Computed values

α-cristobalite SiO2(101) with 4.9 single silanols per nm², after adding 2.5 HF per nm², one impact of a neutral 25 eV Ar atom, incident along the normal, aimed at a point 0.1 Å from the highest Si atom, on a line that passes 0.65 Å from F 0.4 Å above the top and 0.10 Å from Si 1.1 Å below the top, slab at 0 K by r²SCAN (remark: not checked against measurements; a longer run might end differently; one trajectory, not a mean) → post-impact energy of the relaxed slab and all species leaving it, kinetic energy excluded, with respect to the original slab and the isolated projectile 1.70 eV